| compound | system | functional | remark | result |
|---|---|---|---|---|
| gas-phase reaction MoOBr2 → MoBr2 + O | - | r2SCAN-D4//PBE0-D3(BJ) | not checked against measurements | reaction enthalpy at 298 K 657.0 kJ/mol |
| gas-phase abstraction pathway from RhCl3 + CH3 to RhCl2 + CH3Cl | - | ωB97M-V//ωB97X-D3(BJ) | this method missed its lab check on transition metals' reaction enthalpies; a ground state's spin is unsure | reaction enthalpy at 298 K -168.4 kJ/mol; Gibbs energy of reaction at 100 °C and 1 bar -166.7 kJ/mol; Gibbs energy of reaction at 200 °C and 1 bar -165.8 kJ/mol; Gibbs energy of reaction at 300 °C and 1 bar -164.6 kJ/mol; Gibbs energy of reaction at 400 °C and 1 bar -163.2 kJ/mol |
| gas-phase reaction HCN → CN + H | - | RPBE//PBE0-D3(BJ) | - | reaction enthalpy at 298 K 503.2 kJ/mol |
| gas-phase reaction Al(CH3)ClI → AlCl + CH3I | - | rev-vdW-DF2//PBE0-D3(BJ) | not checked against measurements | reaction enthalpy at 298 K 235.1 kJ/mol |
| gas-phase reaction CH3N(CH3)CH2CH2NCH2 → CH3N(CH3)CH2CH2 + CH2N | - | ωB97M-V//PBE0-D3(BJ) | not checked against measurements | reaction enthalpy at 298 K 303.1 kJ/mol |
| silylation channel of the gas-phase ZnCl2 + SiH2Cl2 reaction leading to Zn(SiHCl2)Cl + HCl | - | PBE0-D3(BJ)//ωB97X-D3(BJ) | not checked against measurements | reaction enthalpy at 298 K 84.2 kJ/mol |
| gas-phase reaction HN(CH3)2 + Si(OH)(OSiH3)3 → H2O + Si(OSiH3)3(N(CH3)2) | second reactant: a molecular model of a lone silanol; surface modeled: silica | PBE0-D3(BJ)//ωB97X-D3(BJ) | not checked against measurements | reaction enthalpy at 298 K 35.5 kJ/mol |
| gas-phase reaction MoO2Br2 + SiH(NH2)3 → MoH(O)2Br + SiBr(NH2)3 | second reactant: a molecular model of a hydride on nitride; surface modeled: silicon nitride | ωB97M-V//ωB97X-D3(BJ) | not checked against measurements | reaction enthalpy at 298 K 14.3 kJ/mol; Gibbs energy of reaction at 100 °C and 1 bar 10.3 kJ/mol; Gibbs energy of reaction at 200 °C and 1 bar 9.0 kJ/mol; Gibbs energy of reaction at 300 °C and 1 bar 7.6 kJ/mol; Gibbs energy of reaction at 400 °C and 1 bar 6.1 kJ/mol |
| gas-phase oxidative addition Ru(cymene) + HCl → RuH(cymene)Cl | cymene: p-cymene | r2SCAN-D4//ωB97X-D3(BJ) (ωB97X-V for some structures) | the same calculation in ωB97M-V missed its lab check on transition metals' reaction enthalpies | reaction enthalpy at 298 K -271.7 kJ/mol |
| gas-phase reaction SnCl3(OiPr) → SnCl3(OH) + propene | - | CCSD(T)//PBE0-D3(BJ) | not checked against measurements | reaction enthalpy at 298 K 64.8 kJ/mol |
| gas-phase oxidative addition Ru(CH3)Cp(CO) + SiH2Cl2 → RuH(SiHCl2)(CH3)Cp(CO) | - | r2SCAN-D4//ωB97X-D3(BJ) | the same calculation in ωB97M-V missed its lab check on transition metals' reaction enthalpies; the bond is only partly broken in the product | reaction enthalpy at 298 K -185.4 kJ/mol |
| gas-phase reaction cyclo[CH(CH2CH3)CH2CH2CH2CH2] → cyclo[CH(CH2)CH2CH2CH2CH2] + CH3 | - | r2SCAN+rVV10//PBE0-D3(BJ) | not checked against measurements | reaction enthalpy at 298 K 337.9 kJ/mol |
| the gas-phase abstraction Ru(PhEt)(chd) + CH3 → Ru(cyclo[C(CHCH3)CHCHCHCHCH])(chd) + CH4 | PhEt: ethylbenzene, chd: 1,3-cyclohexadiene | PBE0-D3(BJ)//ωB97X-D3(BJ) | the same calculation in ωB97M-V missed its lab check on transition metals' reaction enthalpies | reaction enthalpy at 298 K -67.5 kJ/mol |
| gas-phase reaction W(OEt)5 → W(OH)(OEt)4 + C2H4 | - | ωB97M(2)//PBE0-D3(BJ) | not checked against measurements | reaction enthalpy at 298 K 64.5 kJ/mol |
| gas-phase ligand exchange CoCp2 + AlH3 → CoHCp + AlH2Cp | - | r2SCAN-D4//ωB97X-D3(BJ) | not checked against measurements | reaction enthalpy at 298 K 114.7 kJ/mol |
| gas-phase reaction Sb(NMe2)3 → SbH(NMe2)2 + MeN=CH2 | - | ωB97M(2)//PBE0-D3(BJ) | not checked against measurements | reaction enthalpy at 298 K 111.3 kJ/mol |
| the gas-phase reaction MoCl4(NCMe)2 + NH3 → MoCl3(NH2)(NCMe)2 + HCl | NCMe: acetonitrile | ωB97M(2)//PBE0-D3(BJ) | not checked against measurements | reaction enthalpy at 298 K 35.8 kJ/mol |
| gas-phase reaction LuEt3 → LuHEt2 + C2H4 | - | CCSD(T)//PBE0-D3(BJ) | not checked against measurements | reaction enthalpy at 298 K 113.2 kJ/mol |
| gas-phase reaction Al(CH3O)Cl2 → AlCl2 + CH3O | - | r2SCAN+rVV10//PBE0-D3(BJ) | not checked against measurements | reaction enthalpy at 298 K 441.6 kJ/mol |
| gas-phase reaction SiH3(NSi2H6) + NH3 → SiH2(NH2)(NSi2H6) + H2 | NSi2H6: disilylamido | ωB97M(2)//PBE0-D3(BJ) | - | reaction enthalpy at 298 K -53.8 kJ/mol |
| gas-phase reaction GaMe2(NiPr2) → GaMe2(NHiPr) + propene | - | r2SCAN-D4//PBE0-D3(BJ) | not checked against measurements | reaction enthalpy at 298 K 61.0 kJ/mol |
| gas-phase reaction Hf(NMe2)3(NEt2) → Hf(NHEt)(NMe2)3 + C2H4 | - | ωB97M-V//PBE0-D3(BJ) | not checked against measurements | reaction enthalpy at 298 K 81.5 kJ/mol; Gibbs energy of reaction at 298 K and 1 bar 28 kJ/mol; Gibbs energy of reaction at 500 K and 1 bar -8 kJ/mol; Gibbs energy of reaction at 700 K and 1 bar -44 kJ/mol |
| gas-phase reaction TeEt2 + NH3 → TeEt(NH2) + C2H6 | - | PBE0-D3(BJ) | not checked against measurements | reaction enthalpy at 298 K 19.9 kJ/mol; reaction entropy at 298 K and 1 bar 9 J/(mol K) |
| gas-phase reaction Al(CH3CH(CH2)CH3)2(dmap) → AlH(CH3CH(CH2)CH3)(dmap) + CH3C(CH2)CH3 | dmap: 1-dimethylamino-2-propoxide | ωB97M-V//PBE0-D3(BJ) | this method missed its lab check | reaction enthalpy at 298 K 104.8 kJ/mol |
| the gas-phase reaction ZrI4 → ZrI3 + I | - | r2SCAN+rVV10//PBE0-D3(BJ) | not checked against measurements | reaction enthalpy at 298 K 331.7 kJ/mol |
| gas-phase reaction Si(CH3)2(N(CH3)2)2 + Si(NH2)4 → Si(CH3)2(NH2)(N(CH3)2) + Si(NH2)3(N(CH3)2) | second reactant: a molecular model of an amino group; surface modeled: silicon nitride | PW6B95-D3(BJ)//ωB97X-D3(BJ) | not checked against measurements | reaction enthalpy at 298 K 5.3 kJ/mol |
| gas-phase reaction Hf(OiPr)4 → HfH(OiPr)3 + Me2CO | - | PBE0-D3(BJ) | not checked against measurements | reaction enthalpy at 298 K 210.6 kJ/mol; reaction entropy at 298 K and 1 bar 175 J/(mol K) |
| gas-phase reaction WOBr3 → WOBr2 + Br | - | RPBE//PBE0-D3(BJ) | not checked against measurements; a ground state's spin is unsure | reaction enthalpy at 298 K 286.8 kJ/mol |
| gas-phase reaction Sn(OEt)4 → Sn(OH)(OEt)3 + C2H4 | - | PBE0-D3(BJ) | not checked against measurements | reaction enthalpy at 298 K 69.3 kJ/mol; reaction entropy at 298 K and 1 bar 175 J/(mol K) |
| the gas-phase reaction Al(C2H5)2(EtCp) → Al(C2H5)(EtCp) + C2H5 | - | PBE0-D3(BJ) | not checked against measurements | reaction enthalpy at 298 K 285.8 kJ/mol; reaction entropy at 298 K and 1 bar 200 J/(mol K) |
| gas-phase reaction CH3N(CH3)CHCH2 → HN(CH3)2 + C2H2 | - | optB88-vdW//PBE0-D3(BJ) | not checked against measurements | reaction enthalpy at 298 K 175.8 kJ/mol |
| the gas-phase ligand exchange MoOF4 + AlH3 → MoH(O)F3 + AlH2F | - | ωB97M-V//ωB97X-D3(BJ) | not checked against measurements | reaction enthalpy at 298 K -80.0 kJ/mol; Gibbs energy of reaction at 100 °C and 1 bar -90.9 kJ/mol; Gibbs energy of reaction at 200 °C and 1 bar -93.8 kJ/mol; Gibbs energy of reaction at 300 °C and 1 bar -96.7 kJ/mol; Gibbs energy of reaction at 400 °C and 1 bar -99.6 kJ/mol |